Computed values

Y8ZnAs3Te4 [R-3m] was studied in r2SCAN+rVV10, where its calculated band gap including spin-orbit coupling equals 0.00 eV.

HgZn3S4 [P-43m] was studied in GW (G0W0@r2SCAN), where its calculated smallest direct band-gap energy Eg,dir equals 2.59 eV, its QP weight at the VBM equals 0.77, its Z(CBM) equals 0.80, its calculated band gap including spin-orbit coupling equals 2.58 eV and its calculated Eg^dir (with SOC) equals 2.58 eV.